Simulation summary

r2SCANh gives strontium metatantalate (P$\bar{3}$1m) a calculated band gap of 5.83 eV. In experiments on SrTa2O6 (orthorhombic, Pnma), the band gap is 4.4 eV.